According to DFT-r2SCAN, Mg2SnSiN4 (space group I-42m, no. 121) (at 4 GPa) has a V/N of 11.8 Å³/atom.
At the DFT-r2SCAN level, Sc2CoNi5B4 (space group Cmmm, no. 65) shows a mean Ni–neighbor distance (4 nearest neighbors) of 2.074 Å.
According to SevenNet-l3i5 (machine-learned potential), CdIn2GeSbAs3 (space group Cm, no. 8) (-0.75% uniaxial strain along [010]) has a lowest zone-center optical phonon frequency (negative if imaginary) of 46.90 1/cm.
At the rev-vdW-DF2 level, MnFe2Ni (space group R-3m, no. 166) shows a magnetization M of 2.18 μ_B/atom.